Computed values

formula  space group  system  functional  remark  result
MoKPO$_5$Cl(100) surface  P4/nmm  t$_{film}$ = 6.4 Å  HSE06  -  electron affinity 3.17 eV
InZn$_2$Au$_2$(100) surface  P4/mbm  t$_{film}$ = 11.7 Å  r²SCAN+SOC  -  density of states within about 0.2 eV of the Fermi level 0.304 states/eV per atom
AgNiPt$_2$  -  (11$\bar{2}$0)-cut slab, thickness ~8 Å, Au replacing the outermost Ag atoms  HSE12  -  theoretical band gap 0.00 eV
HgCu$_2$GeS$_2$Se$_2$  Fmm2  -  LDA  doubtful: it includes the strain energy of another functional's geometry  formation energy -0.32 eV per atom